Calculated properties

formula; space group; system; functional; remark; result
amorphous oxide with a metal composition of In:Ga:Zn = 3:1:1; -; "O atom (neighbours Ga at 1.90 Å (which has 4 O), In at 2.08 Å (5 O), In at 2.19 Å (6 O); 2.47 Å from the defect) at interstitial H (charge -1; as H on metal; nearest metals Zn at 1.6 Å, Ga at 1.8 Å, In at 3.1 Å, In at 3.3 Å and In at 3.3 Å)"; r2SCAN; "not checked against measurements; a learned potential made the glass; usually not the lowest form at this charge; without the cell's charged background, about 0.2 eV higher per unit of positive charge; with the core hole its sign may differ"; "O 1s binding energy shift in the initial-state approximation, relative to the O mean in the pristine film -0.57 eV; initial-state chemical shift of the O 1s XPS binding energy from the same atom's defect-free value -0.58 eV"
amorphous oxide with a metal composition of In:Ga:Zn = 5:1:3; -; O atom (bonded to 3 In and 1 Zn at 2.08 to 2.29 Å), quenched sample no. 5, free of defects; LAK on r²SCAN geometries; "such values missed their lab check; a learned potential made the glass"; ¹⁷O quadrupole coupling C_Q (eQV_zz/h) 3.24 MHz
Ru2Al3; I4/mmm; B migration by the interstitial mechanism, in the fastest direction, within the (001) plane; PBEsol + harmonic transition-state theory on rescaled r²SCAN geometries and vibrations; not checked against measurements; "log₁₀ D (D in m²/s) at 100 °C -30.5; log₁₀ D (D in m²/s) at 400 °C -19.6; log₁₀ D (D in m²/s) at 800 °C -14.6; activation energy for diffusion from the Arrhenius slope at 400 °C 1.81 eV; base-10 logarithm of the Arrhenius prefactor for diffusion in m²/s at 400 °C -6.1"
clean (111) surface of aluminum; -; "O atom (in C12H10Co2O6; bonded to C; one of 4 alike) of reacted dicobalt hexacarbonyl tert-butylacetylene (rearranged), adsorbed at a surface density of 0.91 × 10¹⁴ per cm²"; r²SCAN ΔSCF on r²SCAN+rVV10 geometries; "its lab check passed, but had no case like this; other products may be lower"; binding energy of the O 1s photoemission line (zero at the Fermi level, calibrated using one measured line) 532.94 eV
hydroxylated α-phase Al2O3(0001) at 15.3 bridging OH per nm²; -; reaction O-H* + ZrI4 → O-ZrI3* + HI (first ligand exchange), 1.37 nm² supercell; r²SCAN+rVV10; -; "vacuum-referenced highest occupied level of the reacted slab once any volatile product has desorbed -6.61 eV; lowest unoccupied energy level of the product slab with respect to vacuum, without any gaseous by-product -3.48 eV; outward dipole moment change Δμ per cell after the reaction step, relative to the surface before it, excluding any gas-phase product -1.36 e Å"
monoclinic HfO2; P21/c; Be on Hf's site, charge -1, spin 1/2, about C1 symmetry, nucleus: O with 3 Hf at 2.09 to 2.18 Å and 1 O at 2.19 Å, 2.19 Å from the atom with the most spin; r²SCAN on HSE06 geometries; "this charge is never the stable one; in a test radical the isotropic part was over 25% off the all-electron value"; "isotropic ¹⁷O hyperfine constant A_iso -67.3 MHz; uniaxial hyperfine constant b of the oxygen-17 nucleus (A∥ = a + 2b) -49.9 MHz"
gaseous RuCl3; -; name: ruthenium trichloride; G0W0@ωB97X-D3(BJ)//ωB97X-D3(BJ); not checked against measurements; "binding energy of occupied level 7, counted from the highest, with levels of like energy grouped 12.0 eV; binding energy of occupied level 8, counted from the highest, with levels of like energy grouped 12.2 eV; binding energy of occupied level 9, counted from the highest, with levels of like energy grouped 12.6 eV; binding energy of occupied level 10, counted from the highest, with levels of like energy grouped 12.6 eV; binding energy of occupied level 11, counted from the highest, with levels of like energy grouped 13.0 eV; binding energy of occupied level 12, counted from the highest, with levels of like energy grouped 13.6 eV"
Fe_i near the SiO2/Si(001) interface in model 2; -; 1.5 Å on the Si side of interface 1, coordinated by 4 O at charge +2 and by 6 Si at charge -2; HSE06; "one site in one model; includes a wider rearrangement of the stack; its rebonding leaves an atom further out short of a bond; the defect moves or rebonds away from this site"; effective electron correlation energy, U_eff, of the defect in charge state -1 0.24 eV
Mg3CdTe4; P-43m, cubic; silicon interstitial defect, ordered alloy; r²SCAN+rVV10 with HSE06 band edges; a lower state may be missing; "ZPL for capture of a valence-band hole (initial charge state 0) 1.49 eV; Franck–Condon shift for hole capture at charge 0 0.44 eV; ⟨ħω⟩ (h⁺ capture, initial q = 0) 23 meV; classical barrier for nonradiative hole capture in charge state 0 0.63 eV; emission FWHM at 300 K for hole capture in charge state 0 0.37 eV"
silicon carbodiimide nitride; Aea2, orthorhombic; palladium replacing silicon, at chemical potentials of 0 eV (Pd) and -2.98 eV (Si) with respect to the elemental reference phases; r²SCAN with HSE06 band edges; "the host itself is unstable; the chemical potentials are unsure; not converged with the cell's size; an unsure finite-size correction; not checked against measurements"; "energy of formation for net charge -3 with the electron chemical potential at the VBM 15.00 eV; energy of formation for net charge -4 with the electron chemical potential at the VBM 20.77 eV"
the gas-phase ligand exchange PtHCl(CO)2 + SiH4 → PtH2(CO)2 + SiH3Cl; -; -; r²SCAN-D4//ωB97X-D3(BJ); not checked against measurements; H(TS) − ΣH(isolated starting reactants) at 298 K for step 1 of 2 on the singlet path 61.3 kJ mol⁻¹
structurally distorted (100)-oriented cubic TaN with a bare surface; -; "surface Ta atom (bonded to 5 N, and to O of the adsorbate; 0.6 Å below the adsorbate-free surface's top heavy atom; one of 4 alike) beside intact adsorbed dicobalt hexacarbonyl tert-butylacetylene, adsorbed at a surface density of 0.65 × 10¹⁴ per cm²"; r²SCAN ΔSCF on r²SCAN+rVV10 geometries; "its lab check passed, but had no case like this; the thin slab distorts; the surface is metastable, as it has a lower form; a lower magnetic state wasn't used; partly dissociated, with a bond stretched by over 18%; the slab is probably too thin, so it may be 0.4 eV off"; "EB(Ta 4f7/2) − EB(substrate Ta 4f7/2) 0.05 eV; initial-state contribution to the Ta 4f7/2 core-level shift relative to the substrate peak -0.02 eV; relaxation contribution to the Ta 4f7/2 chemical shift with respect to the substrate peak 0.07 eV"
amorphous oxide with a metal composition of In:Ga:Zn = 1:2:1; -; "In atom (bonded to 6 O; to 7 O without the defect; 2.39 Å from the defect) at interstitial H (charge +1; as a hydroxyl; nearest metals Zn at 2.3 Å, In at 2.4 Å, Ga at 2.6 Å, In at 2.6 Å and Ga at 2.8 Å)"; LAK on r²SCAN geometries; "such values missed their lab check, which had only other elements; a learned potential made the glass"; ¹¹⁵In quadrupole coupling C_Q (eQV_zz/h) -114 MHz
reaction of H3PO4 and H3O⁺ with Si(OH)2-O in the Si(OH)2O(SiH2O)4 ring (cluster model of SiO2) in aqueous solution, breaking the Si-O bond; -; extra explicit H2O: 3, etchant: 1 mol/L, preassociated, mechanism: associative; r²SCAN-D4/SMD//B3LYP-D4; "this method missed its lab check; the change with temperature is unreliable"; "log10 of the per-bond transition state theory rate in s⁻¹ at 80 °C with 1 M preformed etchant complex 1.5; log10 of the per-bond transition state theory rate in s⁻¹ at 160 °C with 1 M preformed etchant complex 1.4"
MgO; Fm-3m; Ga on Mg's site next to a vacancy of O, charge 0, spin 1/2, about C4v symmetry, nucleus: Mg with 6 O at 2.03 to 2.12 Å, 4.25 Å from the atom with the most spin, mean of 4 alike; r²SCAN on HSE06 geometries; the isotropic part lacks core polarization; "²⁵Mg isotropic hyperfine coupling constant -2.56 MHz; anisotropic ²⁵Mg hyperfine coupling constant b (A∥ = a + 2b) -0.20 MHz"
5-coordinated surface site of ScF3 (100); -; "ligand transfer F* + AlCl(CH3)2 → CH3* + AlFCl(CH3), which hands CH3 to a top Sc atom (originally bonded to 5 F; already with 2 CH3 in place of as many F), 1.62 nm² surface cell"; RPBE//r²SCAN+rVV10; "r2SCAN+rVV10 missed its lab check on barriers; a lower path may exist; other bonds change too"; transition-state energy relative to the adsorbed products 0.21 eV
step in which adsorbed CHCHCHCHCHO and adsorbed O react to give adsorbed CHCHCHCHCO and adsorbed OH on Pt(111); -; -; r²SCAN+rVV10//rev-vdW-DF2; the same calculation in rev-vdW-DF2 missed its lab check; ΔE‡ from the separately adsorbed reactants 1.38 eV
reaction Ru(cymene)(chd)* → Ru(cyclo[C(C(CH3)2)CHCHC(CH3)CHCH])(chd)* + H* on Ru(0001) precovered with 7.5 O per nm²; -; 1.59 nm² cell, chd: 1,3-cyclohexadiene, cymene: p-cymene; RPBE//rev-vdW-DF2; any barrier to entering the layer is left out; energy of the activated complex relative to the reactant in the gas phase 1.40 eV
Br atom transfer from adsorbed SiBr2Cl to the Si-terminated Mo5Si3(110) surface, leaving SiBrCl*; -; -; r²SCAN+rVV10//rev-vdW-DF2; "the same calculation in rev-vdW-DF2 missed its lab check; the saddle has no imaginary mode on a rigid slab; the saddle is mainly another motion than the bond's breaking"; forward activation barrier from the adsorbed reactant 0.21 eV
single Sc_Al defect in the first atomic layer of CoAl(110) (Al/Co termination); -; -; RPBE on rescaled rev-vdW-DF2 geometries; the same calculation in rev-vdW-DF2 missed its lab check on pure metals; "energy to replace one aluminum atom with scandium using the elemental solids as reservoirs -0.07 eV; solute segregation energy (zero at the corresponding site 4.1 Å deep, negative where this site is more stable) -0.82 eV"
amorphous In-Ga-Zn oxide (In:Ga:Zn = 1:4:1); -; "O atom (neighbours Ga at 1.85 Å (which has 4 O), Zn at 1.89 Å (4 O), In at 2.05 Å (5 O); 3.82 Å from the defect) at an O vacancy (charge +2; the missing O was bonded to 1 In and 2 Ga; nearest metals Ga at 1.7 Å, Ga at 2.1 Å, In at 2.8 Å, Zn at 3.0 Å and Ga at 3.4 Å), 1 eV broadening, energy scale calibrated to ZnO's measured peak"; r²SCAN with a full core hole; "not checked against measurements; a learned potential made the glass"; "O K-edge XANES peak height (absolute cross section, peak 1 of 5) 0.87 Mb; maximum cross-section σ_max of O K-edge absorption peak 2 of 5 0.73 Mb; O K-edge XAS peak height (absolute cross section, 3rd of 5 peaks) 0.61 Mb; O K-edge XAS intensity at the top of peak 4 of 5 (as a cross section) 0.68 Mb; O K-edge XAS intensity at the top of peak 5 of 5 (as a cross section) 0.69 Mb"
substitutional Zn on one Si site 5.6 Å below the Si-terminated ZrSi2(021) surface; -; lattice parameters c < a < b; r²SCAN+rVV10 on rescaled rev-vdW-DF2 geometries; the same calculation in rev-vdW-DF2 missed its lab check on pure metals; energy to replace one silicon atom with zinc using the elemental solids as reservoirs 0.68 eV
gaseous CrO2(OiPr)2; -; name: diisopropoxodioxochromium; B2GP-PLYP-D3(BJ)//ωB97X-D3(BJ); "not checked against measurements; the double hybrid and the other functionals disagree"; vertical EA 0.36 eV
wurtzite gallium(III) nitride; P6_3mc, hexagonal; iron replacing gallium paired with a vacant nitrogen site, lowest-energy configuration for each charge state; HSE06; not checked against measurements; "V_rel (q = 0) -1.7 Å^3; slope of the defect formation energy versus biaxial strain in the (001) plane (tensile positive) for charge state 0 12 meV/%; formation energy change per unit tensile strain under [100] uniaxial stress, defect charge 0 4 meV/%"
indium zinc oxide (amorphous, 1 In per 2 Zn); -; "O atom (neighbours Zn at 2.02 Å (which has 4 O), Zn at 2.06 Å (4 O), Zn at 2.08 Å (4 O), In at 2.13 Å (5 O); 2.32 Å from the defect) at an O vacancy (charge +2; the missing O was bonded to 3 In and 2 Zn; nearest metals Zn at 2.2 Å, In at 2.4 Å, In at 2.4 Å, Zn at 2.4 Å and In at 2.6 Å), 1 eV broadening, energies calibrated against the measured ZnO peak"; r²SCAN with a full core hole; "such values missed their lab check; a learned potential made the glass"; "O K-edge absorption onset at a cross section of 0.25 Mb 531.69 eV; centre of gravity of the oxygen K-edge X-ray absorption spectrum over 528–548 eV 538.51 eV; photon energy of the 1st of 2 absorption maxima at the oxygen K edge 533.8 eV; energy position of oxygen K-edge XANES peak 2 of 2 544.7 eV"
gaseous La(OH)(OiPr)2⁻; -; doublet, anion of: hydroxodiisopropoxolanthanum; ωB97X-D3(BJ); -; "center-to-ligand La-O separation 2.227 Å; θ_min(O–La–O) 105 °; largest angle subtended at La by two O atoms 109 °"
rearranged form of amorphous Si3N4 with NH2 and NH, after adsorbing 6.9 HF per nm²; -; removal of one surface atom as SiF4(g), 1.16 nm² cell; HSE06//r²SCAN+rVV10; "not checked against measurements; a rebuilt layer, which a real surface needn't reach; an upper bound; one patch of a glass that a learned potential made; the starting surface has a lower form"; ΔE_rem (minimum over sites found, any ligands supplied by the surface) 4.72 eV
baddeleyite (zirconium oxide); -; aluminum replacing zirconium paired with silicon replacing zirconium, charge 0, spin 1/2, about C1 symmetry, nucleus: O with 4 Zr at 2.14 to 2.36 Å, 2.51 Å from the atom with the most spin; r²SCAN on HSE06 geometries; a lower, rearranged state exists; "nuclear quadrupole coupling constant of ¹⁷O -0.88 MHz; ∫(ρ↑ − ρ↓) dV over the atom's Voronoi cell 0.043 electrons"
hydroxylated wz-ZnO(10-10) surface bearing 3.0 terminal and 3.0 bridging OH plus 3.0 H2O per nm²; -; reaction O-H* + Ti(OiPr)4 → O-Ti(OiPr)3* + iPrOH (first ligand exchange), 1.34 nm² surface cell; r²SCAN+rVV10; crowded by its periodic images; "Bader charge of the reacting H atom at the transition state 0.64 e; Bader charge of the reacting Ti atom at the transition state 2.31 e"
AlH(CH3)2 adsorbed on the PF3-precovered (2.9 nm⁻²), Al/Ir-terminated IrAl(110) surface; -; surface cell area 1.02 nm²; rev-vdW-DF2; a bond is so stretched that an adsorbate may be little more than its pieces; "minimum bond length from adsorbed-species aluminum to surface iridium 2.52 Å; d_min(Al_ads-Al_surf) 3.04 Å; minimum bond length from adsorbed-species hydrogen to surface iridium 1.64 Å; Al-C bond length of the adsorbed species 1.97 Å"
[Cu(Me-amd)]2/Zn(C2H5)2 thermal ALD of Cu on Cu(111); -; doses: 10 Pa for 2 s then 100 Pa for 10 s, with 5 s purges, Me-amd: N,N'-dimethylacetamidinate; a mean-field microkinetic model on rev-vdW-DF2 (worse than guessing on published processes); "this model missed its lab check; the precursor already loosens a ligand as it lands; the model has no sink for the precursor's carbon, so any that stays limits growth; unlimited, CVD-like growth from an endless supply of gas"; "net Cu gain per ALD cycle at a substrate temperature of 200 °C 280 atoms/nm²; net Cu gain per ALD cycle at a substrate temperature of 300 °C 27000 atoms/nm²"
MgCp2 adsorbed on bare GaAs(110); -; coverage 0.74 × 10¹⁴ cm⁻², molecular state; RPBE-D3//r²SCAN+rVV10; "the same calculation in r2SCAN+rVV10 missed its lab check; partly dissociated, with a bond stretched by over 18%"; adsorption energy (negative if bound) -0.91 eV